First-principles data

Q: What does rigid-ion Morse (force field) give for NiZrO3 (space group R-3)?
A: The softest optical mode frequency at q = 0 (negative if unstable) is 152.4 1/cm.

Q: What does DFT (r2SCAN) give for Li2CdGeSe4 (space group I-42m)?
A: The softest optical mode frequency at q = 0 (negative if unstable) is 56.50 1/cm.

Task: estimate the MACE-MPA-0 (machine-learned potential) result for PdFeCo3Ni3 (space group P4mm).
Answer: softest optical mode frequency at q = 0 (negative if unstable) 124.4 1/cm

Q: What does DFT-PBEsol give for chalcopyrite MgSiAs2 (space group I-42d)?
A: The softest optical mode frequency at q = 0 (negative if unstable) is 71.05 1/cm.

Task: estimate the PET-OMat-S (machine-learned potential) result for Hg6SeS2Te3 (space group P31m).
Answer: softest optical mode frequency at q = 0 (negative if unstable) 18.84 1/cm

Task: estimate the DFT-PBEsol result for Mg2ZnO3 (space group P-3m1) ((0001) biaxial strain, ε = +1%).
Answer: softest optical mode frequency at q = 0 (negative if unstable) 109.1 1/cm, mean electronic dielectric constant ε∞ 3.521, static refractive index n(0) averaged over directions 1.877 and birefringence n∥ − n⊥ relative to the optic axis -0.005

Task: estimate the GFN1-xTB (tight binding) result for SnSi3 (space group P-4m2) ((001) biaxial strain, ε = -3%).
Answer: softest optical mode frequency at q = 0 (negative if unstable) 66.89 1/cm

Q: What does rigid-ion Morse (force field) give for SnGeSi2O8 (space group P3m1)?
A: The softest optical mode frequency at q = 0 (negative if unstable) is -190.7 1/cm.

Task: estimate the DFT-PBEsol result for RbLaSn2O6 (space group P4/mmm).
Answer: softest optical mode frequency at q = 0 (negative if unstable) 17.04 1/cm, mean electronic dielectric constant ε∞ 4.793 and static refractive index n(0) averaged over directions 2.189

Task: estimate the DFT (r2SCAN) result for MoSi2-type AlAu2.
Answer: softest optical mode frequency at q = 0 (negative if unstable) 86.33 1/cm

Q: What does DFT-PBEsol give for Li2TaNbO6 (space group Pmm2)?
A: The softest optical mode frequency at q = 0 (negative if unstable) is 75.27 1/cm, the mean electronic dielectric constant ε∞ is 4.692 and the static refractive index n(0) averaged over directions is 2.166.

Q: What does RPBE give for TiSi (space group Cmmm) ((010) biaxial strain, ε = +4.5%)?
A: The softest optical mode frequency at q = 0 (negative if unstable) is 184.3 1/cm.

Q: What does PET-MAD-S 1.6 (machine-learned potential) give for SrMg2Pb (space group P4/mmm) (remark: doubtful: it relaxed to a cell whose proportions differ from the given one's by over 8%)?
A: The softest optical mode frequency at q = 0 (negative if unstable) is 63.88 1/cm.

Q: What does DFT (r2SCAN) give for Al2NP (space group P3m1) (shear strain of +4.5% between the [0001] and [1-100] directions)?
A: The softest optical mode frequency at q = 0 (negative if unstable) is 158.8 1/cm.

Q: What does DFT-PBE give for ZrAlC2 (space group P4/mmm)?
A: The softest optical mode frequency at q = 0 (negative if unstable) is 101.7 1/cm.

Q: What does DFT-PBEsol give for B20 CoSi (space group P2_13)?
A: The softest optical mode frequency at q = 0 (negative if unstable) is 203.7 1/cm.

Task: estimate the DFT-PBEsol result for ZrO2 (space group P4_2/nmc) (ε_[100] = -1.6%, uniaxial).
Answer: softest optical mode frequency at q = 0 (negative if unstable) 90.09 1/cm, mean electronic dielectric constant ε∞ 5.590 and static refractive index n(0) averaged over directions 2.364
In experiments on ZrO2 (tetragonal, P42/nmc), the refractive index is 2.05 (film, visible region, approximate). In experiments on unstrained ZrO2 (tetragonal, P42/nmc), the electronic permittivity is 4.9 (orientation average).

Task: estimate the rev-vdW-DF2 result for 2H-MoTe2 ((0001) biaxial strain, ε = +2%).
Answer: softest optical mode frequency at q = 0 (negative if unstable) 25.53 1/cm

Task: estimate the rigid-ion Morse (force field) result for Mg2ZrTiO6 (space group P4/mmm).
Answer: softest optical mode frequency at q = 0 (negative if unstable) -243.6 1/cm

Q: What does DFT (r2SCAN) give for a 2D slab of Sn2GeMgO4?
A: The softest optical mode frequency at q = 0 (negative if unstable) is -115.0 1/cm.

Task: estimate the DFT-PBE result for La2NP (space group R-3m) ((0001) biaxial strain, ε = +1%).
Answer: softest optical mode frequency at q = 0 (negative if unstable) -121.8 1/cm

Q: What does PET-OMat-S (machine-learned potential) give for CdHgZn2Te4 (space group I-4)?
A: The softest optical mode frequency at q = 0 (negative if unstable) is 33.90 1/cm.

Task: estimate the SevenNet-0 (machine-learned potential) result for InAlSb2 (space group P3m1) ((0001) biaxial strain, ε = +2.4%).
Answer: softest optical mode frequency at q = 0 (negative if unstable) 47.21 1/cm

Q: What does CHGNet 0.3.0 (machine-learned potential) give for GaAl3N4 (space group P-4m2) (-2.4% biaxial strain in the (110) plane)?
A: The softest optical mode frequency at q = 0 (negative if unstable) is 152.8 1/cm.

Task: estimate the CHGNet 0.3.0 (machine-learned potential) result for ScAl3C3 (space group P6_3/mmc) (ε_[0001] = -0.5%, uniaxial).
Answer: softest optical mode frequency at q = 0 (negative if unstable) 89.49 1/cm

Task: estimate the DFT-PBEsol result for ScZnAlC2 (space group P-4m2) (P = 12 GPa).
Answer: softest optical mode frequency at q = 0 (negative if unstable) 108.9 1/cm

Task: estimate the DFT-PBE result for CuGaSiO4 (space group Cc) (+1.5% biaxial strain in the (001) plane).
Answer: softest optical mode frequency at q = 0 (negative if unstable) 85.59 1/cm

Task: estimate the CHGNet 0.3.0 (machine-learned potential) result for cubic ZnS ((001) biaxial strain, ε = +1%).
Answer: softest optical mode frequency at q = 0 (negative if unstable) 225.8 1/cm

Q: What does DFT-PBE give for ZrPtSi (space group Pnma) (+1.8% shear strain between [001] and [010])?
A: The softest optical mode frequency at q = 0 (negative if unstable) is 73.28 1/cm.

Q: What does DFT-PBEsol give for LuAgZnP2 (space group P3m1)?
A: The softest optical mode frequency at q = 0 (negative if unstable) is 85.27 1/cm.

Q: What does MACE-MPA-0 (machine-learned potential) give for Cr3VSi4 (space group R3)?
A: The softest optical mode frequency at q = 0 (negative if unstable) is 138.7 1/cm.

Task: estimate the PET-MAD-S 1.6 (machine-learned potential) result for Al4SbPAs2 (space group Pm).
Answer: softest optical mode frequency at q = 0 (negative if unstable) 59.14 1/cm